Computed values

Formula	Case	Functional	Remark	Et − Ev (-1/-2), a-InGa3Zn2O8 [eV]	Trap depth below the conduction band of amorphous InGa3Zn2O8, -1/-2 transition [eV]	Et − Ev (-1/-2), a-HfO2 [eV]	Trap depth below the conduction band of amorphous HfO2, -1/-2 transition [eV]
interstitial-type O defect near the boundary of non-crystalline HfO2 on non-crystalline InGa3Zn2O8	inside the amorphous HfO2 film, 4.1 Å off interface 2, 0 state bonded to 2 hafnium and 1 oxygen, -2 state bonded to 5 hafnium	HSE	one site in one model; a metastable level; not converged with the cell's size; its depth differs with its charge; this method missed its lab check	1.43	1.43	1.34	4.22